Computed values

compound, symmetry, system, theory, remark, result
Si–Si scission by HF(aq) in SiH3-SiH3 (Si cluster model), -, "2 further explicit waters, etchant at 1 mol/L, associative path", PBE0-D3(BJ)/SMD//B3LYP-D4, this method missed its lab check, "Gibbs free energy of activation ΔG‡ at 25 °C for the greatest climb from the reactants or any previously reached minimum 113.7 kJ/mol; log₁₀(k_TST/s⁻¹) per bond (25 °C, [etchant] = 1 M) -7.1"
wurtzite ZnO, -, "sulfur incorporated on the oxygen sublattice complexed with a zinc vacancy, charge +1, spin 1/2, about C1 symmetry, nucleus: O with 4 Zn at 1.92 to 1.99 Å, 3.15 Å from the atom with the most spin", DFT-HSE06, -, N_p↑ − N_p↓ in the atom's PAW sphere 0.017 electrons
subsurface silicon occupying an interstitial position in Al-terminated Al3Ti(110), -, "1.4 Si atoms/nm², most stable site up to 2.15 Å deep", RPBE on rescaled rev-vdW-DF2 geometries, "the same calculation in rev-vdW-DF2 missed its lab check on pure metals; metastable, as a structure with a displaced host atom lies over 1 eV lower; reference state: metastable, as a structure with a displaced host atom lies lower", E_rel with respect to Si_ads 1.46 eV
oxygen interstitial (O_i) in a-In-Ga-Zn-O with In:Ga:Zn = 5:1:6, -, "at a site where it rests at charge 0 as a peroxide ion, with O bonded to In at 2.17 Å, Zn at 2.21 Å, In at 2.55 Å, and O bonded to In at 2.13 Å, In at 2.38 Å, In at 2.41 Å", DFT-r2SCAN, "a learned potential made the glass; not checked against measurements, and a related check on crystals missed; one site in one model", (2-/0) defect level above the top of the valence band 0.29 eV
encounter complex in the gas-phase protolytic reaction of Al(NH2)2F with NH3 yielding Al(NH2)3 and HF, -, singlet, PBE0-D3(BJ)//ωB97X-D3(BJ), not checked against measurements, relative enthalpy at 298 K (vs. separated reactants) -103.3 kJ/mol
a-InGaZnO (In:Ga:Zn = 2:1:2), -, "In atom (bonded to 6 O at 2.06 to 2.44 Å), defect-free, quenched sample 7", LAK on r2SCAN geometries, "such values missed their lab check, which had only other elements; a learned potential made the glass", C_Q (e²qQ/h) of ¹¹⁵In 234 MHz
hexagonal La2O3, P-3m1, "Al on La's site next to interstitial H, charge -1, Cs symmetry, local vibrational mode: the 3rd highest of 7", HSE06 at r2SCAN's lattice, -, harmonic frequency calculated in the 70-atom host supercell with one k-point 825 cm^-1
C at a subsurface interstitial site of the Al/Ru-terminated RuAl(110) surface, -, "1.3 C atoms/nm², most stable site 2.15 to 4.3 Å deep", rev-vdW-DF2, -, "C vib. freq. (fixed host, min. of 3 modes) 545 cm^-1; median of the three carbon vibration frequencies in the rigid-lattice approximation 554 cm^-1; C local vibrational mode (LVM) frequency, highest of three, host frozen 803 cm^-1"
the reaction Ru(CH3C(CH)C(CH2)CH3)(CO)3* → Ru(CO)3* + CH3C(CH)C(CH2)CH3* on Ru(0001), -, -, harmonic transition-state theory on r2SCAN+rVV10//rev-vdW-DF2, the same calculation in rev-vdW-DF2 missed its lab check on barriers; a ligand is bound by another atom than usual, "log10 of the reverse rate coefficient in s⁻¹ per surface site at 300 °C, for unit coverages of the reacting species 6.3"
SiO2/Si0.5Ge0.5(001) strained to Si, -, "Si dangling bond (backed by two Si and one Ge, a centre of the Pb family) near the interface, 0.9 Å into the Si0.5Ge0.5 from interface 1, total charge 0, reaction: Si-H + H2O → Si-OH + H2", RPBE + transition-state theory with a kT/h prefactor, one path at one site in one model; the reactants have a lower arrangement; not checked against measurements, "common logarithm of the forward rate coefficient in s⁻¹, with zero-point correction, at 125 °C -0.7; common logarithm of the forward rate coefficient in s⁻¹, with zero-point correction, at 400 °C 5.1"
Al3Sc, Pm-3m, "free-standing 3.07 nm thick (111) film, 13 atomic layers, with 3.5 F atoms/nm² adsorbed in an ordered layer on the top face", RPBE on rescaled r2SCAN geometries, this method missed its lab check on elements' work functions, "electron work function W, mean of the top and bottom sides 4.22 eV"
quartz-type GeO2, -, "aluminum incorporated on the germanium sublattice complexed with hydrogen at an interstitial site, charge +1, spin 1/2, about C1 symmetry, nucleus: Al with 4 O at 1.69 to 1.82 Å, part of the defect, 1.82 Å from the atom with the most spin", PBEsol on HSE06 geometries, "HSE06, which gave the structure, may spread the hole too far", ²⁷Al nuclear quadrupole coupling constant (NQCC) -13.8 MHz; integrated spin magnetization in the atom's Voronoi volume -0.010 electrons
pristine Mo(110), -, "band of the symmetric C-H stretch of CH3 bonded to C (one mode per cell) at the reacting site after the step ZnEt2 → ZnEt* + Et*, 1.1 nm² cell", r2SCAN+rVV10, the product may have lower forms, "average interatomic distance in the bonds that stretch 1.098 Å; interatomic force constant along the bond axis, from the Cartesian Hessian 28.3 eV/Å²"
anatase TiO2, -, "vanadium incorporated on the titanium sublattice, net spin 1 μB at charge +2 and 0 μB at charge +1", HISS, "the same atoms are lower as another defect; the host also self-traps holes; such barriers missed their lab check, and real ones can be far lower", classical hole capture barrier at charge +1 from the configuration coordinate diagram 0.01 eV; Marcus barrier for valence-band hole capture by the +1 charge state 0.02 eV
surface step Si2H6* + F* → SiH3SiH2* + HF* on the Si-terminated TaSi2(10-12) surface carrying 15.7 preadsorbed F per nm², -, 1.53 nm² cell, RPBE//rev-vdW-DF2, the surface itself rearranges; the layer rearranges into a lower form than its reference; an adsorbed state may be short-lived; the layer has a lower arrangement that the search missed; the search may have missed a lower arrangement of the layer; may include a further rebuilding of the surface, reverse reaction barrier with respect to separately adsorbed products 1.93 eV
4H-SiC, P63mc, "gallium incorporated on the silicon sublattice complexed with oxygen incorporated on the carbon sublattice, 4H polytype, charge 0, spin 1/2, on the hexagonal site of Si and the quasi-cubic site of C, about C1 symmetry, nucleus: Si with 4 C at 1.84 to 1.89 Å, 3.15 Å from the atom with the most spin", DD-PBE0 on HSE06 geometries, -, integrated spin magnetization in the atom's Voronoi volume 0.017 electrons
single F-for-O substitution in an amorphous oxide with cation composition In:Ga:Zn = 1:3:6, -, mean over sites, HISS, a learned potential made the glass; not checked against measurements; a lower hop is often missed; one hop doesn't show how mobile it is, "lowest F hopping barrier, q = +1 1.44 eV"
SiBrCl surface species on tetragonal MoSi2(110) with Mo and Si in the outermost layer, -, -, r2SCAN+rVV10//rev-vdW-DF2, "the same calculation in rev-vdW-DF2 missed its lab check; some starts fell apart, so it may be short-lived", ΔE_f [HCl(g)/SiH4(g)/HBr(g)/H2(g) reference] -2.98 eV
MoI4 adsorbate on Si-terminated Mo3Si(110) bearing 17.7 Mo atoms nm⁻², -, 1.35 nm² cell, r2SCAN+rVV10//rev-vdW-DF2, the same calculation in rev-vdW-DF2 missed its lab check on clean surfaces; an adsorbed state may be short-lived; it may split as it lands, E_ad (negative = bound) -7.67 eV
LaAlO3 glass, -, "reaction Al-O + NH3 → Al-NH2 + H-O of one molecule with one Al-O bond, at one 1.79 Å bond picked as typical, with the attacked Al bonded to 4 O, and the leaving O to 2 Al and 1 La at angles of 93° and 126° to the bond", transition-state theory on r2SCAN+rVV10, not checked against measurements; a learned potential made the glass; other bonds change too; the search is unsure in glasses with a metal; the attacked bond doesn't fully break; includes a lasting rearrangement of the glass; no tunnelling or back reaction, "log10 per-bond rate (s⁻¹, equilibrated with 1 bar of gas, 400 °C) -11.6; log10 per-bond rate (s⁻¹, equilibrated with 1 bar of gas, 900 °C) -4.5"
"the aqueous conversion of [Cd(CH2N5)2(H2O)4] (distorted octahedral, singlet, ligand bound by 2 ring N) to [Cd(CH2N5)2(H2O)3] (trigonal bipyramidal, singlet, ligand bound by 2 ring N)", -, "balanced by liquid water; ligand, in any protonation state: 5-aminotetrazolate", PBE0-D3(BJ)/SMD//B3LYP-D4 with no outer waters, not checked against measurements, Gibbs energy change under standard-state conditions at 25 °C -1.5 kJ/mol
amorphous In-Ga-Zn oxide (In:Ga:Zn = 3:1:1), -, "O atom (neighbours Ga at 1.88 Å (which has 5 O), Zn at 1.95 Å (4 O), In at 2.11 Å (6 O); 2.21 Å from the defect) at an O vacancy (charge +2; the missing O was bonded to 1 In and 2 Ga; nearest metals Ga at 2.1 Å, Ga at 2.2 Å, In at 2.8 Å, In at 3.4 Å and In at 3.5 Å)", r2SCAN with half a core hole, such values missed their lab check; a learned potential made the glass, shift in the O K-edge absorption threshold with respect to the same atom without the defect 0.15 eV; O K-edge XAS centroid shift vs. the same atom in the defect-free structure -0.34 eV
amorphous Ta2O5 with 4.7 OH groups/nm², -, "surface O atom (bonded to 2 Ta, and to Al of the adsorbate; 1.7 Å below the adsorbate-free surface's top heavy atom) beside the adsorbed product of the step O-AlMe(OiPr)* + H2O → O-Al(OH)(OiPr)* + CH4 (earlier: AlMe2(OiPr) monomer binds at O-H and loses Me as CH4), coverage 0.79 per nm²", r2SCAN ΔSCF on r2SCAN+rVV10 geometries, "its lab check passed, but had no case like this; one small patch, and a learned potential made the glass; the surface is metastable, as it has a lower form; the product may have lower forms", "O 1s core ionization energy (relative to the vacuum level of the surface with no adsorbate, calibrated using one experimental peak) 535.39 eV; O 1s relative binding energy (substrate line set to zero) 0.16 eV; initial-state contribution to the substrate-referenced oxygen 1s binding-energy shift -0.27 eV; final-state term of ΔE_B(O 1s) relative to the substrate peak 0.43 eV"
attack by the O atom of aqueous NH2OH on ZrO2 (modeled by the Zr(OH)3-OZr(OH)3 cluster) with rupture of the Zr–O bond, -, "3 further explicit waters, etchant at 1 mol/L, a path on which the metal first binds the new group", LC-ωPBE-D3(BJ)/SMD//B3LYP-D4, "this method missed its lab check; the change with temperature is unreliable; the metal has fewer neighbors than in many solids, so may react far more easily than its film; the metal may hold too few waters; ωB97M-V's barriers on metals are below measured ones; forms with a further bridge, which can be much lower, were left out", "log₁₀(k_TST/s⁻¹) per bond (80 °C, [etchant] = 1 M) 5.3"
polar o-ZrO2 with 12.5% of the cations replaced by Al and 3.12% of the O sites left vacant as compensation, -, "(001) film at -2% biaxial strain, one quasi-random Zr28Al4O62 cell", r2SCAN+rVV10, the polar phase is strongly distorted, "V per cation 32.41 Å^3; mean displacement of the anions along the polar axis from the cubic fluorite positions 0.172 Å; average in-plane stress (positive = tensile, negative = compressive) -8.5 GPa"
gas-phase dissociative electron attachment e⁻ + CrO2H(NMe2) → CrO2(NMe2)⁻ + H, -, -, r2SCAN-D4//ωB97X-D3(BJ), not checked against measurements; the double hybrid and the other functionals disagree, thermochemical threshold at 0 K 0.89 eV
"freestanding ZrO2 membrane with (101) faces and 6 cation layers, derived from the tetragonal P42/nmc polymorph", -, "indexed on a 3.6 × 3.6 × 5.2 Å cell, bare, doped with 2 Dy for Zr and 1 O vacancy per 45 Å² cell, dopants in the outermost cation layer", PBEsol on r2SCAN+rVV10 geometries, not checked against measurements, "E_sol(Dy) per Dy, bixbyite Dy2O3 absorbed, monoclinic ZrO2 expelled -0.636 eV per Dy; change in the vacuum level difference across the slab relative to the undoped slab (surface closer to the dopants minus surface farther away) -0.46 eV"
reactant complex of the gas-phase abstraction Cu(P(CH3)3)Cp + OH → Cu(P(CH2)(CH3)2)Cp + H2O, -, doublet, ωB97X-D3(BJ), -, "S_rel (298 K, 1 bar, separated reactants as zero) -133.1 J/(mol K); Cu–O distance for the extra bond between the two reactants 1.88 Å; Cu-O Mayer bond order (extra bond between the reactants) 0.87; net Hirshfeld charge on the first reactant moiety 0.41 e; summed atomic spin populations Σρ_spin of the reactant 1 fragment 0.87"
"amorphous SiBCN (hydrogen content 8 at.%, cell composition Si28B24N54C8H10)", -, "reaction B-N + CH3OH → B-OCH3 + H-N of one molecule with one B-N bond, at one 1.44 Å bond picked as typical, with the attacked B bonded to 2 N and 1 C, and the leaving N to 2 B and 1 Si at angles of 117° and 121° to the bond", r2SCAN+rVV10, not checked against measurements; the glass is a bond-switching model; other bonds change too; this glass's gap and easiest reactions may be those of defects; counted from a lower form of the glass, relative energy ΔE of the reactant complex (free gas + empty glass = 0) -0.67 eV
"SiH2(SiH3)-SiH3 + HO2⁻ reaction in water (Si–Si bond oxidation, silicon cluster model)", -, "1 further explicit water, etchant at 1 mol/L, an alternative to the lowest path found, multistep oxidation", PBE0-D3(BJ)/SMD//B3LYP-D4, this method missed its lab check; with so few waters the barrier may be far off, Gibbs free energy of activation ΔG‡ at 25 °C for the greatest climb from the reactants or any previously reached minimum 36.8 kJ/mol
"initially bare tetragonal SrTiO3(001), SrO-ended, after replacing 2.5 O per nm² by 2 Cl each", -, "removal of one surface atom as SrCl2(g), 1.21 nm² cell", rev-vdW-DF2//r2SCAN+rVV10, "not checked against measurements; a rebuilt layer, which a real surface needn't reach; an upper bound", "ΔE_removal at the most favorable site found, with any ligands drawn from the surface 3.54 eV"
AlN(0001) with OH (θ = 3/4) and H2O (θ = 1/4) coadsorbed on separate top-layer Al atoms, -, "Si atom (bonded to 2 H and 2 Cl, and to O of the surface) of intact adsorbed SiH2Cl2, coverage 1.00 per nm²", PBEsol ΔSCF on r2SCAN+rVV10 geometries, "not checked against measurements; the slab has an unscreened polarization field; the surface is metastable, as it has a lower form; at best metastable, as a reacted form is lower; a bond of the surface opens", ΔBE(Si 2p3/2) vs. Si bonded to 2 H and 2 Cl in SiH2Cl2(g) -2.49 eV